{"formula": "monoclinic Al2 Ga2 N3 P1", "sg": "Cm", "xc": "DFT-LDA", "remark": "doubtful: the gap is so narrow that the bands may be inverted", "conduction-band effective mass [m0]": 0.22}
{"formula": "cubic Hf1 O3 Ra1", "sg": "Pm-3m", "xc": "r2SCAN meta-GGA", "conduction-band effective mass [m0]": 0.51}
{"formula": "monoclinic Ca4 S3 Se2 Sr2 Te1", "sg": "C2", "xc": "rev-vdW-DF2", "remark": "doubtful", "conduction-band effective mass [m0]": 0.39}
{"formula": "monoclinic Ba2 La2 O2 S3", "sg": "C2/m", "xc": "vdW-DF", "conduction-band effective mass [m0]": 0.83}
{"formula": "wurtz-stannite Ag2ZnSiS4", "xc": "DFT (PBEsol)", "conduction-band effective mass [m0]": 0.19}
{"formula": "rhombohedral Cd1 S3 Se1 Zn3", "sg": "R3m", "xc": "DFT-LDA", "conduction-band effective mass [m0]": 0.13}
{"formula": "hexagonal As1 Li6 Sb1", "sg": "P-6m2", "xc": "DFT-LDA", "conduction-band effective mass [m0]": 0.29}
{"formula": "tetragonal Ca1 Ge1 Te2", "sg": "P4/mmm", "xc": "DFT (PBEsol)", "conduction-band effective mass [m0]": 0.09}
{"formula": "SnSi5", "sg": "P3m1", "xc": "mBEEF", "conduction-band effective mass [m0]": 0.30}
{"formula": "monoclinic O6 Pb2 Ti1 Zr1", "sg": "Cm", "xc": "HISS", "conduction-band effective mass [m0]": 0.52}
{"formula": "trigonal Cd1 Hg5 Te6", "sg": "P31m", "xc": "HSE06 hybrid DFT", "remark": "doubtful: the gap is so narrow that the bands may be inverted", "conduction-band effective mass [m0]": 0.02}
{"formula": "CsPdCl3", "sg": "C2/m", "xc": "v2-sregTM", "remark": "doubtful", "conduction-band effective mass [m0]": 4.81}